Fe-Pt compound Fe₅Pt₄ (space group I4/mmm)
functional: r2SCAN
mean Bader basin volume V_Bader of Fe: 10.8 Å3
mean Bader basin volume V_Bader of Pt: 17.6 Å3